clean W(100), one impact of a neutral 8 eV He atom, incident along the normal, on a line that passes 1.19 Å from W at the top and 1.11 Å from W 1.5 Å below the top, slab at 0 K by r2SCAN molecular dynamics (remark: not checked against measurements; one trajectory, not a mean) => number of the slab's bonds left broken 0.00
low-density amorphous InGaZnO$_{4}$ (4.75 g/cm³), O atom (bonded to 1 Ga and 2 Zn at 1.85 to 1.95 Å), quenched structure 8, no defects by HSE06 on r2SCAN geometries (remark: such values missed their lab check; a learned potential made the glass) => quadrupole coupling C_Q of ¹⁷O 4.81 MHz
diamond cubic Si (space group Fd-3m), Au on Si's site next to interstitial F, charge +2, Cs but nearly C3v symmetry, local vibrational mode: the only one, mainly a stretch of Si-F by RPBE at r2SCAN's lattice => harmonic wavenumber (64-site cell, one k-point) 771 cm-1
clean Mo(110), reaction triazole → C2H2N3* + H* (by C-H scission; triazole = 1,2,4-triazole), 1.12 nm² of surface per supercell by optB88-vdW//r2SCAN+rVV10 (remark: not checked against measurements) => reaction energy (from the separated reactants to the adsorbed products, with the surface annealed) -2.71 eV
CH$_{3}$CH$_{2}$CH$_{2}$(ads) → CH$_{3}$CH$_{2}$CH(ads) + H(ads) on Si-terminated PtSi(011) (axes b < a < c) by harmonic transition-state theory on r2SCAN+rVV10//rev-vdW-DF2 (remark: the same calculation in rev-vdW-DF2 missed its lab check on barriers; the barrier may be too low, as DFT didn't follow the whole path) => log10 of the forward rate constant in s⁻¹ (200 °C) -5.5, log10 of the forward rate constant in s⁻¹ (300 °C) -2.4, log10 of the forward rate constant in s⁻¹ (400 °C) -0.1, log10 of the backward rate constant in s⁻¹ (300 °C, per site at unit coverages) 3.3
4H-silicon carbide (space group P6$_{3}$mc), Mg interstitial defect, 4H host, 1×10²⁰ defects per cm³ in charge state +2, scattering by free electrons and holes omitted by r2SCAN + T-matrix and Boltzmann transport (remark: this method missed its lab check on dopants that give free carriers; the defect's scattering is probably a little low) => mean phonon-defect scattering rate from the force-constant change alone (2 THz) 0.053 ns⁻¹, mean phonon-defect scattering rate from the force-constant change alone (3 THz) 0.29 ns⁻¹, mean phonon-defect scattering rate from the force-constant change alone (4 THz) 0.97 ns⁻¹, mean phonon-defect scattering rate from the force-constant change alone (6 THz) 6.6 ns⁻¹, mean phonon-defect scattering rate from the force-constant change alone (8 THz) 54 ns⁻¹, mean phonon-defect scattering rate from the force-constant change alone (12 THz) 160 ns⁻¹
amorphous SiO$_{2}$ surface with an OH density of 4.1 nm⁻², reaction [C2H3O2]* + HfCpCl3 → Cl* + [C2H3O2]Hf(C5H5)Cl2 (HfCpCl3 = trichloro(cyclopentadienyl)hafnium) at a full inhibitor layer of acetic acid (bound by AcOH + OH* → C2H3O2* + H2O; 3.4 per nm²), 1.45 nm² of surface per supercell by ωB97M-V//r2SCAN+rVV10 (remark: not checked against measurements; one patch of a glass that a learned potential made; the slab has a lower form) => reaction energy (from the separated reactants to the adsorbed products) -0.88 eV, reaction energy (from the separated reactants to the separated products) 0.28 eV
B-doped wurtzite GaN with B on 4.17% of cation sites, (0001) thin film under -2% biaxial strain, one quasirandom Ga$_{46}$B$_{2}$N$_{48}$ supercell, monodomain state by PBEsol (remark: not checked against measurements) => elastic constant C11 388 GPa, elastic constant C12 160 GPa, elastic constant C13 104 GPa, elastic constant C33 434 GPa, elastic constant C44 91 GPa
amorphous HfO$_{2}$ surface with an OH density of 6.7 nm⁻², methoxo(methyl)bis(methylcyclopentadienyl)hafnium adsorbed on a full inhibitor layer of acetic acid (bound by AcOH + OH* → C2H3O2* + H2O; 6.7 per nm²), 1.19 nm² of surface per supercell by transition-state theory on r2SCAN+rVV10 (remark: not checked against measurements; one patch of a glass that a learned potential made; with estimated vibrations) => Arrhenius activation energy of molecular desorption (250 °C) 0.76 eV, log10 of the prefactor of molecular desorption in s⁻¹ (250 °C) 18.8, log10 of the rate constant of molecular desorption in s⁻¹ (150 °C) 9.6, log10 of the rate constant of molecular desorption in s⁻¹ (250 °C) 11.4, log10 of the rate constant of molecular desorption in s⁻¹ (350 °C) 12.6
GeSi$_{3}$ (space group P$\bar{4}$m2), B incorporated on the Si sublattice, ordered alloy, Wyckoff position 1c coordinated by 4 Si atoms at 2.36 Å on average by HSE06 => distance from the B atom to its nearest neighbour, Si (charge -1) 2.08 Å, displacement of the B atom from the lattice site (charge -1) 0.00 Å
β-Ga$_{2}$O$_{3}$ (C2/m) with substitutional Ta_Ga at a concentration of 1.6×10²¹ cm⁻³ (4.17% of Ga sites), neutral dopants periodically arranged on sites with 6-fold oxygen coordination, undoped lattice constants from r2SCAN, SOC omitted by r²SCAN (remark: not checked against measurements) => mean energy of the second-lowest majority-spin Ta d level in the conduction band (above the valence band edge) 4.77 eV, bottom of the second-lowest majority-spin Ta d level in the conduction band (above the valence band edge) 4.61 eV, top of the second-lowest majority-spin Ta d level in the conduction band (above the valence band edge) 5.00 eV, filling of the second-lowest majority-spin Ta d level in the conduction band 0.0 %, share on Ta of the second-lowest majority-spin Ta d level in the conduction band 69 %
the reaction C2H5* → CH3CH* + H* on Si-terminated CoSi2(111) by harmonic transition-state theory on r2SCAN+rVV10//rev-vdW-DF2 (remark: the same calculation in rev-vdW-DF2 missed its lab check on barriers) => log10 of the forward rate constant in s⁻¹ (200 °C) 7.4, log10 of the forward rate constant in s⁻¹ (300 °C) 8.3, log10 of the forward rate constant in s⁻¹ (400 °C) 8.9, log10 of the backward rate constant in s⁻¹ (300 °C, per site at unit coverages) 9.7
a-SiCN:H with 39 at.% H (modeled as Si$_{36}$N$_{22}$C$_{28}$H$_{54}$), reaction Si-H + NH3 → Si-NH2 + H2 of one molecule with one Si-H bond, one 1.49 Å bond chosen for a low-energy saddle point, first coordination shell 1 H + 1 N + 2 C around the attacked Si and 1 Si around the leaving H by r2SCAN on r2SCAN+rVV10 geometries (remark: the same calculation in r2SCAN+rVV10 missed its lab check on reaction energies; the glass is a bond-switching model) => reaction energy (from the free gas and the empty glass, with the by-product removed to the gas, negative if favourable) -0.48 eV
beryllium–arsenic neutral-atom pair in isolation, lowest-energy electronic solution found, vs. two non-interacting atoms by scalar-relativistic Hartree-Fock (remark: not checked against measurements) => interaction energy (0.8 Å apart) 67.21 eV, interaction energy (0.9 Å apart) 44.81 eV, interaction energy (1 Å apart) 30.79 eV, interaction energy (1.1 Å apart) 21.35 eV, interaction energy (1.2 Å apart) 14.70 eV, interaction energy (1.3 Å apart) 10.05 eV
amorphous In-Ga-Zn oxide (In:Ga:Zn = 5:1:3), O atom (bonded to 2 In and 2 Zn; 3.30 Å from the defect) at an O vacancy (charge +2; the missing O was bonded to 2 In and 1 Zn; nearest metals Zn at 2.2 Å, In at 2.3 Å, In at 2.7 Å, Zn at 3.2 Å and In at 3.3 Å) by r²SCAN (remark: not checked against measurements; a learned potential made the glass; without the cell's charged background, about 0.2 eV higher per unit of positive charge; with the core hole its sign may differ) => initial-state O 1s binding-energy shift (relative to its element's mean in the defect-free film) -0.32 eV, initial-state O 1s binding-energy shift (relative to the same atom without the defect) 0.09 eV
single Mo-for-Ir substitution in the uppermost atomic plane of Ir(100) by BEEF-vdW on rescaled rev-vdW-DF2 geometries (remark: the same calculation in rev-vdW-DF2 missed its lab check on pure metals; the real surface reconstructs, unlike this one) => substitution energy (Mo taken from solid Mo, Ir returned to solid Ir) -0.42 eV, segregation energy (from the like site 3.8 Å deep, negative if this site is favored) 0.51 eV
splitting of surface-bound C$_{2}$H$_{4}$ into 2 surface-bound CH$_{2}$ fragments on the ruthenium/silicon-terminated (110) face of CsCl-type RuSi by r2SCAN+rVV10//rev-vdW-DF2 (remark: the same calculation in rev-vdW-DF2 missed its lab check) => activation barrier from the adsorbed reactant 2.14 eV, energy of the transition state relative to the gas-phase reactant 1.05 eV
gas-phase negative ion formation via e⁻ + ZrH$_{2}$F$_{2}$ → ZrHF$_{2}$⁻ + H by r2SCAN-D4//ωB97X-D3(BJ) (remark: not checked against measurements) => thermochemical threshold energy at 0 K 2.20 eV
wurtzite Ga0.75Sc0.25N with Gd on 16.7% of the cation sites, stress-free, one quasi-random Ga28Sc12Gd8N48 cell by r2SCAN+rVV10 => effective coordination number of N 3.7, mean bond length of N 2.019 Å
amorphous Si$_{3}$N$_{4}$ with F and NH surface densities of 4.3 and 4.3 nm⁻², respectively, tricarbonyl(trimethylenemethane)ruthenium adsorbed, 1.16 nm² of surface per supercell by transition-state theory on r2SCAN+rVV10 (remark: not checked against measurements; one patch of a glass that a learned potential made; the slab has a lower form) => Arrhenius activation energy of molecular desorption (250 °C) 0.56 eV, log10 of the prefactor of molecular desorption in s⁻¹ (250 °C) 17.1, log10 of the rate constant of molecular desorption in s⁻¹ (150 °C) 10.4, log10 of the rate constant of molecular desorption in s⁻¹ (250 °C) 11.7, log10 of the rate constant of molecular desorption in s⁻¹ (350 °C) 12.5, log10 of the rate constant of molecular desorption in s⁻¹ (450 °C) 13.1
hydrolysis of Si(OH)F$_{2}$–OSiH$_{3}$ (a cluster mimicking SiO$_{2}$) at the Si–O bond promoted by H$_{3}$PO$_{4}$(aq), 3 added explicit waters, c(etchant) = 1 mol/L, along the associative path by r2SCAN-D4/SMD//B3LYP-D4 (remark: this method missed its lab check) => Gibbs energy barrier at 25 °C (largest rise from the reactants or any minimum reached first) 50.2 kJ/mol, log10 of the Eyring rate per bond in s⁻¹ (25 °C, 1 mol/L of etchant) 4.0
amorphous In-Ga-Zn oxide (In:Ga:Zn = 2:1:1), O atom (bonded to 2 In and 1 Ga; 3.45 Å from the defect) at an O vacancy holding two H (charge +2; as one H on metal and a hydroxyl; the missing O was bonded to 3 In; nearest metals In at 1.9 Å, In at 2.1 Å, In at 2.3 Å, In at 3.1 Å and Ga at 3.3 Å) by LAK on r2SCAN geometries (remark: such values missed their lab check; a learned potential made the glass) => quadrupole coupling C_Q of ¹⁷O 3.10 MHz
reactant adduct in the vapor-phase ligand-exchange step WOCl$_{4}$ + AlH$_{3}$ → WH(O)Cl$_{3}$ + AlH$_{2}$Cl, spin multiplicity 1 by PBE0-D3(BJ)//ωB97X-D3(BJ) (remark: not checked against measurements) => enthalpy at 298 K relative to the separated reactants -97.7 kJ/mol
Nb$_{7}$B$_{6}$C$_{3}$ (space group Cmmm), r2SCAN-relaxed structure, a < c < b by HSE06 + Boltzmann transport with a constant mean free path (remark: not checked against measurements) => transverse orbital magnetoresistance Δρ/ρ (averaged over three axes, with field times mean free path at 100 T nm) 5.8 %, transverse orbital magnetoresistance Δρ/ρ (averaged over three axes, with field times mean free path at 1000 T nm) 120 %, longitudinal orbital magnetoresistance Δρ/ρ (averaged over three axes, with field times mean free path at 100 T nm) 2.8 %, longitudinal orbital magnetoresistance Δρ/ρ (averaged over three axes, with field times mean free path at 1000 T nm) 31 %
gaseous Ag(PF3), name: (trifluorophosphine)silver by r2SCAN-D4//ωB97X-D3(BJ) (remark: not checked against measurements) => vertical ionization energy 7.22 eV, adiabatic ionization energy 6.61 eV, vertical electron affinity 1.22 eV, adiabatic electron affinity 1.53 eV, anion vertical detachment energy 1.67 eV
reaction Ru(acac)(CO)2* → Ru(CO)2* + acac* on Al-terminated RuAl(100), acac: acetylacetonate by harmonic transition-state theory on RPBE//rev-vdW-DF2 (remark: an earlier saddle may be higher) => log10 of the forward rate constant in s⁻¹ (200 °C) 13.0, log10 of the forward rate constant in s⁻¹ (300 °C) 13.1, log10 of the forward rate constant in s⁻¹ (400 °C) 13.1, log10 of the backward rate constant in s⁻¹ (300 °C, per site at unit coverages) 9.3
CHCO* dissociation to CHC* + O* on CH$_{3}$C/Rh(111) with 6.0 CH$_{3}$C species/nm², slab area 1.01 × 10⁻¹⁴ cm² per cell by harmonic transition-state theory on RPBE//rev-vdW-DF2 => log10 of the forward rate constant in s⁻¹ (200 °C) -14.9, log10 of the forward rate constant in s⁻¹ (300 °C) -10.0, log10 of the forward rate constant in s⁻¹ (400 °C) -6.6, log10 of the backward rate constant in s⁻¹ (300 °C, per site at unit coverages) -0.3
3-atom Rh cluster on Ru(0001), with a full layer of H in fcc hollows, best structure found, including reacted configurations by RPBE (remark: the same calculation in r2SCAN+rVV10 missed its lab check; it reacts with the surface, and a lower structure may well be missing) => binding energy per atom against isolated adatoms (positive if bound) 0.62 eV, energy per atom relative to the bulk metal 0.83 eV, binding energy per atom against free atoms (positive if bound) 4.16 eV
interstitial H near the Si$_{0.75}$Ge$_{0.25}$/Si(001) interface, with the Si$_{0.75}$Ge$_{0.25}$ pseudomorphic, 4.1 Å into the Si0.75Ge0.25 from interface 1, bonded to 1 Ge + 1 Si at charge +1, bonded to 1 Si at charge -1, Fermi level at the VBM of Si0.75Ge0.25, against H2 molecules by HISS (remark: one site in one model; not checked against measurements) => formation energy (charge +1) 0.96 eV, formation energy (charge 0) 1.85 eV, formation energy (charge -1) 2.37 eV
complex between the products Si(OH)(OSiH$_{3}$)$_{3}$ and C$_{6}$H$_{5}$NHCH$_{3}$ of the gas-phase reaction of C$_{6}$H$_{5}$NH$_{2}$ with Si(OCH$_{3}$)(OSiH$_{3}$)$_{3}$, singlet; second reactant: a molecular model of a methoxy group; surface modeled: silica by ωB97X-D3(BJ) => H-N distance (bond that the reaction breaks) 1.85 Å, H-N Mayer bond order (bond that the reaction breaks) 0.08, C-O distance (bond that the reaction breaks) 3.48 Å, C-O Mayer bond order (bond that the reaction breaks) 0.00, H-O distance (bond that the reaction forms) 0.98 Å, H-O Mayer bond order (bond that the reaction forms) 0.89
La-doped HfO$_{2}$/SiO$_{2}$/Si(001), Si dangling bond (backed by two Si and one O) (charge 0; spin moment 1 μB; 0.5 Å into the Si from the Si/SiO2 interface at the channel's upper face; nearest its centre are Si at 0.0 Å, O at 1.7 Å and Si at 2.3 Å) in a stack by PBEsol on HSE06 geometries (remark: atoms' shifts narrowly missed their lab check; one small model of the interface) => initial-state Si 2p binding-energy shift caused by the defect (one atom 3.7 Å from the defect's centre) 0.01 eV, initial-state O 1s binding-energy shift caused by the defect (one atom 3.8 Å from the defect's centre) -0.01 eV, initial-state Si 2p binding-energy shift caused by the defect (one atom 3.8 Å from the defect's centre) -0.01 eV, initial-state Si 2p binding-energy shift caused by the defect (mean over 3 atoms 3.9 Å from the defect's centre) 0.00 eV, initial-state O 1s binding-energy shift caused by the defect (one atom 4.0 Å from the defect's centre) 0.00 eV, initial-state O 1s binding-energy shift caused by the defect (one atom 4.1 Å from the defect's centre) -0.01 eV
O vacancy near the a-HfO$_{2}$/monolayer-MoS$_{2}$ interface, a-HfO$_{2}$ side, 3.1 Å from interface 1, site with 3 Hf nearest neighbors by HSE06+D3(BJ) (remark: one site in one model; shallow levels aren't counted; a lower structure may be missing) => stable charge across the gap of monolayer MoS2 2 e